Calculated properties

CrNbSe4 in Pmn21, sheet, 2 layers by hybrid DFT (HSE06) => largest single-site spin moment (m_max) 3.065 μB